Ag on Ga's site in wurtzite GaN [P63mc] was studied in r2SCAN with HSE06 band edges (remark: less sure for a partly filled d or f shell; may be too deep; the host's gap may be too narrow), where its transition level ε(+/0) measured from the VBM equals 0.85 eV and its transition level ε(+/0) measured down from the CBM equals 2.37 eV.
HfO₂ in the tetragonal P42/nmc structure with Ca replacing 9.38% of the cations, charge-balanced by vacancies on 4.69% of the O sites (unstressed, disorder represented by a single Hf₂₉Ca₃O₆₁ quasirandom cell) was studied in LDA (remark: not checked against measurements; the tetragonal cell is distorted, and is tetragonal only on average; nearer to cubic than to tetragonal), where its shortest cell edge in the pseudocubic setting equals 5.043 Å, its intermediate pseudocubic lattice parameter equals 5.055 Å and its pseudocubic long-axis length equals 5.060 Å.
Oxygen-site phosphorus (P_O) in low quartz (SiO₂) (total spin moment of 0 μB in the +5 charge state and 1 μB in the +4 charge state) was studied in r2SCAN (remark: it has rearranged away from the named sites; an unsure charge correction; this method missed its lab check), where its transition level ε(5+/4+) measured from the VBM equals 0.08 eV and its transition level ε(5+/4+) measured down from the CBM equals 6.53 eV.
Within HSE06+rVV10 on r2SCAN+rVV10 geometries, single Cs atom on suspended single-layer 1T-PtS₂ with one V_S in the top face (remark: the same calculation in r2SCAN+rVV10 missed its lab check) is found to have an E_b at the lowest-energy site, relative to the free atom (positive = bound) of 3.49 eV and a saddle-point energy for permeation relative to the free atom of 3.20 eV.
Within PBEsol on HSE06 geometries, Cu on Zr's site in monoclinic ZrO2 [P21/c] (charge +2, spin 3/2, about C1 symmetry, nucleus: Cu with 4 O at 1.80 to 1.84 Å, part of the defect, 1.84 Å from the atom with the most spin) (remark: transition-metal guests' couplings missed their lab check; a lower, rearranged state exists; the ground state is unsure) is found to have a ⁶³Cu isotropic hyperfine constant of -25.2 MHz and a dipolar ⁶³Cu hyperfine coupling A_dip (A∥ = A_iso + 2A_dip) of 9.37 MHz.
The reaction ZnH* + F* → Zn vacancy + ZnHF(g) at a top Zn atom (originally bonded to 5 F) on (110) surface of ZnF₂ (cell area 1.65 nm²) was studied in ωB97M-V//r2SCAN+rVV10 (remark: not checked against measurements; a state may be metastable), where its etch product desorption energy equals 2.70 eV.
a free-standing (001) film of 2 cation layers cut from monoclinic (P21/c) HfO2 (in-plane lattice relaxed, with areas as cut, bare) was studied in PBEsol on r2SCAN+rVV10 geometries (remark: not checked against measurements; the film left that phase as it relaxed, and what it became depends on the search), where its surface excess energy per unit area relative to the parent crystal, averaged over both sides equals 0.849 J m-2, its energy measured from that of the bulk P21/c monoclinic structure equals 698.9 meV per cation and its magnitude of the vacuum-level offset between the two faces equals 0.00 eV.
the gas-phase dissociation SO⁺ → S⁺ + O was studied in ωB97M-V//ωB97X-D3(BJ) (remark: not checked against measurements), where its energy change on dissociation at 0 K equals 5.49 eV.
Within LAK on r2SCAN geometries, an O atom (bonded to 3 Ga; 3.22 Å from the defect) at interstitial H (charge -1; as a hydroxyl; nearest metals In at 2.6 Å, Zn at 2.6 Å, Ga at 3.0 Å, Ga at 3.0 Å and Ga at 3.1 Å) in low-density amorphous structure of InGaZnO₄ at 5.24 grams per cubic centimetre (remark: such values missed their lab check; a learned potential made the glass; metals trap two of the electrons, and in HSE06 such forms are almost never as stable as charge +1; the sign means little, as η is near 1) is found to have a ¹⁷O quadrupole coupling C_Q (eQV_zz/h) of 3.44 MHz.
The reaction [C2H4]H* + RuO4 → [C2H4]ORuO2(OH)* at a full inhibitor layer of iodoethane (bound by EtI → C2H5* + I*; 2.7 per nm²) on clean copper (111) surface (supercell area of 1.48 nm²) was studied in r2SCAN+rVV10 (remark: not checked against measurements), where its ΔE, separated reactants → adsorbed products equals -3.24 eV.
Within transition-state theory on optB88-vdW//r2SCAN+rVV10, MoCl5 adsorbed on a full inhibitor layer of acetylacetone (enol) (bound by Hacac → C5H7O2* + ½ H2; 2.7 per nm²) on clean tungsten (110) surface (supercell area of 1.48 nm²) (remark: not checked against measurements; the inhibitors move aside, over an unknown barrier; with estimated vibrations) is found to have an Arrhenius activation energy of molecular desorption at 400 °C of 1.00 eV, a log10 of the rate coefficient for molecular desorption in s⁻¹ at 250 °C of 9.0, a log10 of the rate coefficient for molecular desorption in s⁻¹ at 400 °C of 11.2 and a log10 of the rate coefficient for molecular desorption in s⁻¹ at 550 °C of 12.5.
Mo(CO)6 adsorbed on a full inhibitor layer of iodoethane (bound by EtI + H* → C2H5* + HI; 4.5 per nm²) on amorphous Al2O3 with 7.2 OH per nm² (1.11 nm² cell, gas at 10 Pa) was studied in transition-state theory on ωB97M-V//r2SCAN+rVV10 (remark: not checked against measurements; one patch of a glass that a learned potential made; the slab has a lower form; with estimated vibrations), where its log₁₀ of the equilibrium fractional surface coverage of the undissociated molecule at 250 °C, reactions excluded equals -6.8.
the conversion of adsorbed CHCHC(O)CHCCHC and adsorbed oxygen into adsorbed CCHC(O)CHCCHC and adsorbed OH on Ru(0001) was studied in RPBE//rev-vdW-DF2, where its activation energy E_a (reference: reactants adsorbed separately) equals 1.44 eV.
Within scalar-relativistic Hartree-Fock, the isolated neutral Be–Pd diatomic system (most stable electronic state found within the spin-unrestricted approach) (remark: unlike r2SCAN's) is found to have a net number of unpaired spins at a separation of 0.7 Å of 2 and a net number of unpaired spins at a separation of 0.8 Å of 2.
The reaction SnH4(g) + H* → SnH3* + H2(g) (exchange with a surface group; the molecule's Sn atom gives one of its own H atoms to the leaving group, and takes the surface's) at a surface Si atom on H-passivated Si(001)-(2×1) (surface supercell of 2.36 nm²) was studied in transition-state theory on ωB97M-V//r2SCAN+rVV10 (remark: not checked against measurements), where its log10 r (r in s⁻¹ per free site), from the gas phase at 1 Torr and 400 °C equals -10.2, its log10 r (r in s⁻¹ per free site), from the gas phase at 1 Torr and 600 °C equals -6.7, its log10 r (r in s⁻¹ per free site), from the gas phase at 1 Torr and 800 °C equals -4.4, its log10 r (r in s⁻¹ per free site), from the gas phase at 1 Torr and 1000 °C equals -2.8, its common logarithm of the rate constant in s⁻¹ for the adsorbed reactant to cross the barrier at 400 °C equals -2.7 and its common logarithm of the rate constant in s⁻¹ for the adsorbed reactant to cross the barrier at 600 °C equals 1.2.
Within r2SCAN with semicore states, an In atom (bonded to 5 O at 2.04 to 2.18 Å) in a-InZnO (In:Zn = 5:1) (defect-free, melt-quenched sample 1) (remark: such values missed their lab check, which had only other elements; a learned potential made the glass) is found to have a ¹¹⁵In nuclear quadrupole coupling constant (C_Q) of -242 MHz.